DFT results

Q: What does DFT-PBEsol give for stannite Cu2HgGeS4 in I-42m (under uniaxial strain of -0.75% in the [110] direction) (remark: without LO-TO splitting)?
A: The highest optical phonon frequency at Γ is 369 cm^-1.

Task: estimate the DFT-r2SCAN result for LaInSeS in Pm (lattice parameters set to LaAlSeS values).
Answer: lowest zone-center optical phonon frequency (negative if imaginary) 59.56 cm^-1